TaCrMoC3 (space group P3m1, no. 156), +2% biaxial (0001) strain at constant perpendicular cell length
functional: DFT (PBEsol)
DOS near EF (about ±0.2 eV): 0.469 states/eV per atom
degree of spin polarisation around EF: -3.07 %
maximum atom-resolved spin moment: 1.870 μ_B

As2Se3, two-dimensional (2D) nanosheet
functional: DFT (r2SCAN)
E_vac − E_CBM: 4.51 eV